compound; functional; work of separation [J/m²]; shortest distance across [Å]; interface dipole [eV]
film of molybdenum trioxide (100) [Pnma] on La2TiO5 (001) [Pnma]; r2SCAN+rVV10; 0.417; 2.46; 1.41